Simulation summary

Task: estimate the HSE06 result for a platinum substitutional on aluminum in α-Al2O3 in R-3c (charge -3, Pt relaxed off the site).
Answer: distance from Pt to O (the 4th nearest O among the neighbors of Pt and of its starting site) 2.68 Å, stretching force constant between Pt and O (the 4th nearest O among the neighbors of Pt and of its starting site) 3.3 eV/Å², distance from Pt to O (the 5th nearest O among the neighbors of Pt and of its starting site) 2.92 Å, stretching force constant between Pt and O (the 5th nearest O among the neighbors of Pt and of its starting site) 1.3 eV/Å², distance from Pt to O (the 6th nearest O among the neighbors of Pt and of its starting site) 2.94 Å and stretching force constant between Pt and O (the 6th nearest O among the neighbors of Pt and of its starting site) 1.0 eV/Å²